DFT results

crystal, space group, system, functional, remark, result
two-atom system of uncharged Fe and Co in free space, -, "spin-polarized (unrestricted), lowest state found", scalar-relativistic Hartree-Fock, unlike r2SCAN's, number of spin-up minus spin-down electrons with the atoms 0.5 Å apart 5; number of spin-up minus spin-down electrons with the atoms 0.8 Å apart 3; number of spin-up minus spin-down electrons with the atoms 1.4 Å apart 3; number of spin-up minus spin-down electrons with the atoms 1.5 Å apart 7; number of spin-up minus spin-down electrons with the atoms 1.6 Å apart 7; number of spin-up minus spin-down electrons with the atoms 1.8 Å apart 7
rhombohedral GaInZnO4, R3m, substitutional erbium impurity at the indium site, DD-RSH-CAM, not converged with the cell's size; the carriers may be the host's own; a charge may not be stable, emission bandwidth at room temperature for electron capture by a center of charge +1 0.68 eV
"hydroxylated monoclinic ZrO2(-111), with 4.5 bridging OH per nm²", -, "reaction [C2H5O]* + MoO2Cl2 → Cl* + [C2H5O]MoO2Cl at a full inhibitor layer of ethanol (bound by EtOH + OH* → C2H5O* + H2O; 4.5 per nm²), 1.33 nm² cell", rev-vdW-DF2//r²SCAN+rVV10, not checked against measurements; other bonds change too, E(separated products) − E(separated reactants) 0.05 eV
dissociative electron attachment to gas-phase GeH(NH2) yielding H⁻ and Ge(NH2), -, -, ωB97M-V//ωB97X-D3(BJ), not checked against measurements, thermodynamic threshold (T = 0 K) 2.16 eV
diamond (C), -, iron on a lattice site, DD-RSH-CAM, this method missed its lab check on levels, emission FWHM at room temperature for hole capture in charge state -1 0.45 eV
two-atom system of uncharged N and Co in free space, -, "pair energy minus the sum of the isolated-atom energies, lowest state found", scalar-relativistic r²SCAN, not checked against measurements, interatomic potential at 0.125 Å 9226.0 eV; interatomic potential at 0.15 Å 6690.7 eV; interatomic potential at 0.2 Å 3802.0 eV; interatomic potential at 0.25 Å 2340.2 eV; interatomic potential at 0.3 Å 1541.7 eV; interatomic potential at 0.35 Å 1070.5 eV
"initially clean NiSi(010) (Pnma setting, b the shortest axis) after adsorption of 7.1 Br/nm²", -, 1.13 nm^2 surface supercell, RPBE//r²SCAN+rVV10, "a rebuilt layer, which a real surface needn't reach; the starting surface has a lower form", vacuum level relative to the Fermi level 4.87 eV; Δφ vs. the unmodified surface 0.33 eV
chlorine-terminated silicon (100) in the 2×1 reconstruction (one Cl at each end of every dimer), -, "one impact of a neutral 25 eV H atom, incident along the normal, on a line that passes 1.91 Å from Si 1.2 Å below the top and 0.14 Å from Si 2.5 Å below the top, slab at 0 K, at the moment of the greatest force on the projectile", r²SCAN molecular dynamics, "the pseudopotentials make the closest collision's repulsion too low; one trajectory, not a mean", force felt by the impacting particle 103.3 eV/Å; nearest-neighbour projectile–Si separation dNN 0.69 Å; projectile depth coordinate measured from the host's highest atom (positive into the solid) 1.80 Å; projectile kinetic energy 1.11 eV
an isolated pair of neutral Na and Mg atoms, -, lowest electronic state found, scalar-relativistic r²SCAN, -, energy spacing of the two most stable electronic configurations identified at an interatomic distance of 2.8 Å 0.82 eV; energy spacing of the two most stable electronic configurations identified at an interatomic distance of 3 Å 0.95 eV
TiO2 with a rutile-type crystal structure, -, "(101) film at +3% biaxial strain, space group P1, the ideal rutile cell's axes", r²SCAN+rVV10, not checked against measurements, "a-axis lattice constant 4.669 Å; unit cell parameter b 4.721 Å; lattice constant c 2.935 Å; formula unit volume Vfu 32.32 Å3; max(abs(α − 90°), abs(β − 90°), abs(γ − 90°)) 2.3 deg"
AlH2(CH3)(a) → AlH(CH3)(a) + H(a) on NiAl(110)-Al/Ni, -, -, r²SCAN+rVV10//rev-vdW-DF2, the same calculation in rev-vdW-DF2 missed its lab check; the top lies below the separated reactants or products, "Ea from the adsorbed reactant -0.04 eV; Ea,app (from the gas-phase reactant) -2.60 eV"
gas-phase reaction BiH2I → BiH2 + I, -, -, r²SCAN-D4//PBE0-D3(BJ), not checked against measurements, bond dissociation energy at 298 K (as an enthalpy) 193.9 kJ mol⁻¹
gaseous Ti(OEt)4, -, name: tetraethoxotitanium, ωB97M-V without VV10//ωB97X-D3(BJ), not checked against measurements, static isotropic electronic polarizability α_iso 23.3 Å3
CH3CH2CH2CH3(a) → CH3CH2CH2CH2(a) + H(a) on RhAl(110)-Al/Rh, -, -, r²SCAN+rVV10//rev-vdW-DF2, the same calculation in rev-vdW-DF2 missed its lab check, "Ea from the adsorbed reactant 0.87 eV; Ea,app (from the gas-phase reactant) 0.26 eV"
zinc-blende AlAs, F-43m, "vacancy of As next to interstitial H, charge -2, Cs symmetry", PBEsol at r²SCAN's lattice, -, minimum H-Al bond distance at the defect in the 64-site cell with one k-point 1.647 Å
amorphous oxide of Ga and Zn in the atomic ratio 5:1, -, "O atom (bonded to 2 Ga and 1 Zn; 2.97 Å from the defect) at interstitial H (charge +1; as a hydroxyl; nearest metals Ga at 2.5 Å, Ga at 2.5 Å, Zn at 2.6 Å, Zn at 2.9 Å and Ga at 3.1 Å)", HSE06 on r²SCAN geometries, such values missed their lab check; a learned potential made the glass, C_Q (e²qQ/h) of ¹⁷O 4.83 MHz